DFT results

When Lu substituting for Y in Y2Zn2In (space group P4/mbm) (1 in 12) is calculated with r2SCAN+D3(BJ), the substitutional energy is 0.15 eV.